Calculated properties

We ran r²SCAN on the (001) surface plane of monoclinic Cu3Pt2Co2 (No. 12) (11.9 Å thick) and found that its mean distance to the nearest neighbour is 2.515 Å, its distance between the film's outermost nuclei is 10.90 Å and its shortest distance between two atoms is 2.471 Å.
When a Pt-on-Ti substitution in NiAs-type titanium monoselenide (1 out of 18) is calculated with HSE, the substitution energy is 2.67 eV.
We ran DFT-LDA on a Ge-on-Sb substitution (site 1 of 2) in triclinic ordered InAs0.5Sb0.5 (No. 1) (1 out of 8) (remark: doubtful: it includes the strain energy of another functional's geometry) and found that its substitution energy is 0.78 eV.
When a neutral Cl vacancy in LuWO4Cl (P-1) (42-atom cell, from the pure elements) is calculated with GGA-PBEsol, the formation energy is 3.17 eV.
When the (100) surface plane of tetragonal FeLaGe3 (No. 107) (4.3 Å thick) is calculated with AM05, the net magnetic moment is 0.47 μB per atom.
We ran GW (G₀W₀@r2SCAN) on a 2D slab of monoclinic ordered HfS1.5Se0.5 (No. 6) (1L) and found that its theoretical smallest direct gap is 2.505 eV.
When a neutral Mg vacancy (next to 12 Mg) in Mg14YSn (P-6m2) (32-atom cell) is calculated with r²SCAN, the density of states within about 0.4 eV of the Fermi level is 0.506 states/eV per atom.
When a Mn-on-Ti substitution in hexagonal Al2CuPtTi2 (No. 187) (1 out of 16) is calculated with r²SCAN, the largest spin moment on one atom is 3.888 μB.
When the (11-20) surface plane of rhombohedral NbHf2TiC4 (No. 160) (8.0 Å thick) is calculated with BEEF-vdW, the work function is 3.92 eV.
We ran HSE on the (010) surface of La2NSeF (C2/m) (8.1 Å film) and found that its surface energy is 0.77 J/m².
When a neutral Bi vacancy in tetragonal BiCa2As (No. 123) (32-atom supercell, elemental reference states) is calculated with DFT-LDA (remark: doubtful: it includes the strain energy of another functional's geometry), the formation energy is 1.36 eV.
When a neutral Se vacancy (next to 1 Bi and 2 In) in Bi2InSe4Cl (C2/m) (24-atom cell, from the pure elements) is calculated with MACE-MPA-0 (machine-learned potential) (remark: doubtful: it relaxed to a cell whose proportions differ from the given one's by over 8%), the formation energy is 1.23 eV.